DFT results

[r2SCAN] RuCuGa2 (Fm-3m): bulk modulus K = 174 GPa
[r2SCAN] Fe2Co3Ga (P-3m1): mean atomic volume = 11.4 Å³/atom